Simulation summary

With vdW-DF-cx, we obtain for AgAs2(001) [#14] (15.4 Å thick film) an ionisation energy of 4.88 eV.

Calculations on HNiOCl(010) [#160] (9.7 Å thick film) with HSE06 yield an ionisation energy of 7.66 eV.

With mBEEF, we obtain for the (110) facet of dicopper trioxide (Cu2O3) [#43] (11.2 Å thick film) an ionisation energy of 7.48 eV.

Calculations on SrScCuTe3(110) [#63] (8.0 Å thick film) with PBEsol yield an ionisation energy of 4.48 eV.

With BEEF-vdW, we obtain for the (10-10) facet of indium(I) sulfide (In2S) [#157] (11.4 Å thick film) an ionisation energy of 4.43 eV.

Calculations on KHO(010) [#14] (9.8 Å thick film) with optB88-vdW yield an ionisation energy of 3.89 eV.

With HISS, we obtain for YFeF6(001) [#225] (8.2 Å thick film) an ionisation energy of 11.05 eV.

Calculations on a (001) film of BiAlO3 (≈10-Å-thick layer with the outermost Bi substituted by Ga, indices in the ordered crystal's lattice basis) with HISS+SOC yield an ionisation energy of 6.30 eV.

Calculations on the (010) surface of Cd3Hg2Se2Te3 [Cm] (4.5 Å film) with HSE06 yield an ionisation energy of 5.84 eV.

Calculations on FeTeO3F(001) [#14] (6.2 Å thick film) with PBEsol (remark: not the ground state) yield an ionisation energy of 5.20 eV.

Calculations on Cs2CaCl2I2(100) [#139] (13.5 Å thick film) with HSE06 yield an ionisation energy of 5.97 eV.

Calculations on TlO4Br(001) [#62] (3.8 Å thick film) with sX-LDA yield an ionisation energy of 8.70 eV.

With HISS, we obtain for KTiPSe5(110) [#12] (13.5 Å thick film) an ionisation energy of 6.47 eV.

With rVV10, we obtain for a sheet of Hf3Se4Te2 [#12] (1L) an ionisation energy of 5.04 eV.

Calculations on Zn2CdTe3(100) [#36] (6.6 Å thick film) with r²SCAN yield an ionisation energy of 5.82 eV.

With TASK, we obtain for Li2Ba2SbBi(11-20) [#187] (7.4 Å thick film) an ionisation energy of 3.16 eV.

With r2SCAN+SOC, we obtain for a sheet of Hf3TiS8 [#166] (1L) an ionisation energy of 6.46 eV.

Calculations on AgVF6(100) [#12] (3.9 Å thick film) with PBEsol yield an ionisation energy of 7.39 eV.

Calculations on the (100) surface of NaCoNi2O6 [C2/m] (9.3 Å film) with LDA+U yield an ionisation energy of 6.88 eV.

Calculations on La2STe2(100) [#36] (9.0 Å thick film) with vdW-DF3-opt1 yield an ionisation energy of 4.66 eV.

With r²SCAN, we obtain for the (100) surface of Ca2MoO5 [C2] (12.9 Å film) an ionisation energy of 5.63 eV.

Calculations on In5N4P(11-20) [#160] (5.4 Å thick film) with HSE12 yield an ionisation energy of 5.58 eV.

With GAM, we obtain for TlCO2H(001) [#52] (8.7 Å thick film) an ionisation energy of 6.10 eV.

Calculations on the (001) surface of MgB2C2 [Pnnm] (8.3 Å film) with r2SCAN+D3(BJ) yield an ionisation energy of 5.27 eV.

With HSEsol, we obtain for Fr2MoOCl5(100) [#107] (3.6 Å thick film) an ionisation energy of 6.52 eV.

Calculations on Pb2CdSn2S5(11-20) [#166] (4.1 Å thick film) with HSE06 yield an ionisation energy of 5.26 eV.

Calculations on SrNi2F6(11-20) [#162] (5.2 Å thick film) with PBEsol yield an ionisation energy of 6.12 eV.

With LDA, we obtain for substitutional S on the Se site (site 2 of 3) in a sheet of Mo2Se3Te (site fraction 1/18) (remark: doubtful) an ionisation energy of 5.53 eV.

With HSE06, we obtain for NdH2O2Cl(010) [#11] (3.8 Å thick film) an ionisation energy of 7.45 eV.

With HSE06, we obtain for Al5P2Sb3(100) [#119] (6.2 Å thick film) an ionisation energy of 5.16 eV.

With HSE06, we obtain for SrTcO3(110) [#12] (10.4 Å thick film) an ionisation energy of 4.31 eV.

Calculations on the (10-10) surface of SrTe [P63/mmc] (15.9 Å film) with PBEsol yield an ionisation energy of 5.12 eV.